When an In atom (with a share of the trapped electrons; neighbours O at 2.18, 2.27, 2.35 and 2.41 Å; nearest metal Zn at 2.74 Å; 1.62 Å from the defect) at an O vacancy (charge 0; the missing O was bonded to 1 In and 3 Zn; nearest metals In at 1.6 Å, Zn at 1.8 Å, Zn at 2.2 Å, Zn at 2.6 Å and In at 3.2 Å) in amorphous-phase InGaZnO₄ is calculated with LAK ΔSCF on r2SCAN geometries (remark: not checked against measurements; a learned potential made the glass), the In 3d binding energy relative to the average for indium in the defect-free film is -0.37 eV.
When thermally activated ALD of Ir on the (111) face of iridium by dosing (EtCp)Ir(1,3-CHD) and then (CH₃)₂NNH₂ (doses: 10 Pa for 2 s then 100 Pa for 10 s, with 5 s purges, chd: 1,3-cyclohexadiene) is calculated with a mean-field microkinetic model on optB88-vdW//rev-vdW-DF2 (worse than guessing on published processes) (remark: this model missed its lab check; the model has no sink for the precursor's carbon, so any that stays limits growth; no growth of Ir, with solid C favoured; that may be false, as this functional puts deposition too far uphill), the net areal density of Ir atoms added per cycle at 200 °C is 0.00 atoms/nm² and the net areal density of Ir atoms added per cycle at 300 °C is 0.00 atoms/nm².